DFT results

When an N atom (in C8H21N3Ta; bonded to C and Ta) of the adsorbed product of the step N-Ta(NtBu)(NEt2)2* + NH3 → N-Ta(NtBu)(NH2)(NEt2)* + HNEt2 (earlier: Ta(NtBu)(NEt2)3 binds at N-H and loses NEt2 as HNEt2) on Si3N4(0001) (β phase, NH2: 6.0 nm⁻², NH: 6.0 nm⁻²) (0.67 nm⁻² coverage) is calculated with r2SCAN ΔSCF on r2SCAN+rVV10 geometries (remark: its lab check passed, but had no case like this; the product may have lower forms), the binding energy Eb of the nitrogen 1s level with respect to the vacuum level of the surface without adsorbates (calibrated to one measured line) is 400.87 eV, the N 1s binding energy shift relative to the substrate peak is 0.45 eV, the initial-state term of ΔEB(N 1s) relative to the substrate line is 0.74 eV and the N 1s final-state shift vs. the substrate line is -0.29 eV.